First-principles data

α-cristobalite SiO2(101) surface with 4.9 single silanol groups per nm², band of the O-C stretch of CH3 bonded to O (mixed with the bend of OH bonded to Hf and Si; the lower in wavenumber of 2 such; one mode per cell) at the reacting site after the step O-Hf(OMe)3* + H2S → O-Hf(OMe)2(SH)* + MeOH (earlier: Hf(OMe)4 monomer binds at O-H and loses OMe as MeOH), 1.6 nm² cell
functional: rev-vdW-DF2
remark: such values missed their lab check in r2SCAN+rVV10; the product may have lower forms
harmonic wavenumber: 1071 cm-1